CoPtNi [P3m1], -0.75% uniaxial strain along [11-20]
functional: EAM (force field)
E_strain: 0.345 meV atom⁻¹
longitudinal stress in uniaxial tension (+) or compression (−): -1.225 GPa

GeSi2N4 [Imma], uniaxial [100] strain of -1.2%
functional: CHGNet 0.3.0 (machine-learned potential)
E_strain: 1.235 meV atom⁻¹
longitudinal stress in uniaxial tension (+) or compression (−): -3.677 GPa

MnGeO4 [Cmmm], [001], [010] shear strain component = +4.5%
functional: MACE-MPA-0 (machine-learned potential)
E_strain: 8.527 meV atom⁻¹
shear stress σs: 6.356 GPa

Be10ZnCdO12 [P1], +3% biaxial strain parallel to (010), zero out-of-plane strain
functional: GGA-PBE
E_strain: 17.43 meV atom⁻¹
mean in-plane stress σ∥ (positive = tensile): 10.94 GPa

BaSrTi2O6 [P4mm], +3% (001) biaxial strain
functional: GGA-PBEsol
E_strain: 20.99 meV atom⁻¹
mean in-plane stress σ∥ (positive = tensile): 9.139 GPa

In3Ga5N8 [Pm], +1% (001) biaxial strain
functional: PW91
E_strain: 2.282 meV atom⁻¹
mean in-plane stress σ∥ (positive = tensile): 2.661 GPa

SrFeCO2 [P4/mmm], -2.4% (100) biaxial strain
functional: GGA-PBEsol
remark: doubtful
E_strain: 14.84 meV atom⁻¹

BaCaTi2O6 [P4/mmm], uniaxial [001] strain of -1%
functional: r²SCAN+SOC
E_strain: 1.114 meV atom⁻¹
longitudinal stress in uniaxial tension (+) or compression (−): -2.992 GPa

Sn2Si4C5Ge [P3m1], +3% biaxial strain in the (0001) plane
functional: PET-OMat-S (machine-learned potential)
E_strain: 21.60 meV atom⁻¹
mean in-plane stress σ∥ (positive = tensile): 7.947 GPa

rutile TiO2, -1.2% (001) biaxial strain
functional: Buckingham (force field)
E_strain: 4.245 meV atom⁻¹
mean in-plane stress σ∥ (positive = tensile): -5.695 GPa

NaAgCl2 [P4/mmm], +1.6% (110) biaxial strain
functional: GGA-PBE
E_strain: 1.834 meV atom⁻¹
mean in-plane stress σ∥ (positive = tensile): 0.769 GPa

MgZnO2 [P4/mmm], +1% uniaxial strain along [100]
functional: DFT-LDA
E_strain: 0.716 meV atom⁻¹
longitudinal stress in uniaxial tension (+) or compression (−): 2.677 GPa

Mn3Co3Ga2N2 [Pmmm], -1% (100) biaxial strain
functional: PET-OMat-S (machine-learned potential)
E_strain: 2.412 meV atom⁻¹
mean in-plane stress σ∥ (positive = tensile): -3.621 GPa

Zn2SSe [P3m1], uniaxial [0001] strain of +0.5%
functional: MACE-MPA-0 (machine-learned potential)
E_strain: 0.166 meV atom⁻¹
longitudinal stress in uniaxial tension (+) or compression (−): 0.499 GPa

SiO2 [Pna21], +3% biaxial strain parallel to (001), zero out-of-plane strain
functional: Vashishta (force field)
E_strain: 4.394 meV atom⁻¹
mean in-plane stress σ∥ (positive = tensile): 1.512 GPa

CsRbFCl [P4mm], +1.5% uniaxial strain along [110]
functional: GGA-PBE
E_strain: 0.545 meV atom⁻¹
longitudinal stress in uniaxial tension (+) or compression (−): 0.381 GPa

SiGe [Cm], +1.6% biaxial strain parallel to (001), zero out-of-plane strain
functional: CHGNet 0.3.0 (machine-learned potential)
E_strain: 3.693 meV atom⁻¹
mean in-plane stress σ∥ (positive = tensile): 1.711 GPa

InN, +1.5% (0001) biaxial strain
functional: PET-OMAD-S (machine-learned potential)
E_strain: 5.102 meV atom⁻¹
mean in-plane stress σ∥ (positive = tensile): 3.502 GPa

InGaPSb [P3m1], -0.5% (0001) biaxial strain
functional: GGA-PBE
E_strain: 0.683 meV atom⁻¹
mean in-plane stress σ∥ (positive = tensile): -0.542 GPa

lonsdaleite Ge, [1-100], [0001] shear strain component = +1.5%
functional: PBEsol+SOC
E_strain: 0.596 meV atom⁻¹
shear stress σs: 0.550 GPa

Fe5CoNi4 [P2/m], +1% biaxial strain parallel to (001), zero out-of-plane strain
functional: MEAM (force field)
E_strain: 3.113 meV atom⁻¹
mean in-plane stress σ∥ (positive = tensile): 4.191 GPa

α-SnO, +2% biaxial strain parallel to (001), zero out-of-plane strain
functional: DFT-LDA
E_strain: 7.498 meV atom⁻¹
mean in-plane stress σ∥ (positive = tensile): 3.769 GPa

t-ZrO2, [110], [001] shear strain component = +3.38%
functional: GGA-PBEsol
E_strain: 1.272 meV atom⁻¹
shear stress σs: 1.089 GPa

WMoO6 [P21], uniaxial [100] strain of +1%
functional: SevenNet-l3i5 (machine-learned potential)
E_strain: 0.456 meV atom⁻¹
longitudinal stress in uniaxial tension (+) or compression (−): 0.976 GPa

SnSi7 [Cm], +4.5% uniaxial strain along [100], other dimensions held
functional: GFN1-xTB (tight binding)
E_strain: 18.90 meV atom⁻¹
longitudinal stress in uniaxial tension (+) or compression (−): 5.532 GPa

WMo3S4Se4 [P3m1], +1.5% uniaxial strain along [11-20]
functional: PBE+D3(BJ)
E_strain: 2.456 meV atom⁻¹
longitudinal stress in uniaxial tension (+) or compression (−): 2.872 GPa

tausonite (SrTiO3), uniaxial [110] strain of +1%
functional: PET-MAD-S 1.6 (machine-learned potential)
E_strain: 1.031 meV atom⁻¹
longitudinal stress in uniaxial tension (+) or compression (−): 2.757 GPa

K2HgTiTe4 [I-42m], -4.5% biaxial strain parallel to (001), zero out-of-plane strain
functional: MACE-MPA-0+D3(BJ) (machine-learned potential)
E_strain: 22.57 meV atom⁻¹
mean in-plane stress σ∥ (positive = tensile): -2.862 GPa

NbWCo4 [P-6m2], [0001], [1-100] shear strain component = +3.6%
functional: SevenNet-l3i5 (machine-learned potential)
E_strain: 2.864 meV atom⁻¹
shear stress σs: 2.081 GPa

TaSnSe4, free-standing 2D crystal, -1.5% uniaxial strain along the shortest lattice vector
functional: CHGNet 0.3.0 (machine-learned potential)
E_strain: 0.565 meV atom⁻¹
uniaxial stress as force per unit width (positive for tension): -0.300 N/m

TiZrGe [Cmcm], +1.2% (001) biaxial strain
functional: PET-MAD-S 1.6 (machine-learned potential)
E_strain: 3.369 meV atom⁻¹
mean in-plane stress σ∥ (positive = tensile): 2.373 GPa

HfTe5 [Cmcm], +2% (010) biaxial strain
functional: PBE+D3(BJ)
E_strain: 6.979 meV atom⁻¹
mean in-plane stress σ∥ (positive = tensile): 1.826 GPa